PBEsol ΔSCF on r2SCAN+rVV10 geometries run on pristine (001) facet of m-HfO2, surface Hf atom (bonded to 6 O, and to F of the adsorbate; 1.1 Å below the adsorbate-free surface's top heavy atom) beside reacted MoF6 (split into F4Mo (on Hf and O) and 2 × F (on Hf)), θ = 0.95 nm⁻² (remark: its lab check passed, but had no case like this; the surface is metastable, as it has a lower form; other products may be lower; less sure for a transition metal in a compound) finished: Hf 4f7/2 relative binding energy (substrate line set to zero) = 0.00 eV